DFT results

Calculations on AlB2N3 (I-4m2, tetragonal) with r2SCAN yield a lowest Γ-point phonon frequency excluding acoustic modes (imaginary reported as negative) of 347.3 cm-1, a κl,avg (300 K) of 180.7 W m-1 K-1, a phonon thermal conductivity perpendicular to the c-axis at 300 K of 209.1 W m-1 K-1 and an average κL at 300 K (isotopically pure) of 194.3 W m-1 K-1. Calculations on Mg4RbSb3 (R-3m, rhombohedral) with r2SCAN yield a lowest Γ-point phonon frequency excluding acoustic modes (imaginary reported as negative) of 48.66 cm-1, a κl,avg (300 K) of 2.381 W m-1 K-1, a phonon thermal conductivity perpendicular to the c-axis at 300 K of 2.748 W m-1 K-1, a κL,c(300 K) of 1.646 W m-1 K-1 and an average κL at 300 K (isotopically pure) of 2.401 W m-1 K-1.